First-principles data

Formula  Space group  System  Theory  Result
δ-HfN  -  -  AM05  near-Fermi-level density of states (DOS, window half-width ≈ 0.2 eV) 0.300 states/eV per atom; Fermi velocity averaged over the Fermi surface 11.00 10⁵ m/s
t-ZrO₂  -  neutral missing oxygen atom, Zr-rich environment, 24 atoms per supercell  MACE-MPA-0 (machine-learned potential)  defect formation energy 0.51 eV
SiGe₂N₄  I-42d  -  PBEsol  highest phonon frequency at q = 0 for the cell used in the calculation 891.9 cm-1; ΔH_mix relative to Si₃N₄ (I-43d) and Ge₃N₄ (I-43d) -4.251 meV atom⁻¹
beta-Si₃N₄  -  carbon on the nitrogen site (site 1 of 2), 6.25% C-doped  PBEsol  total magnetization of the cell 0.999 μ_B; largest local magnetic moment (spin contribution) 0.349 μ_B